compound & space group & theory & computed band gap [eV] \\
\hline
NaKTe & P63/mmc & HSE06 & 2.45 \\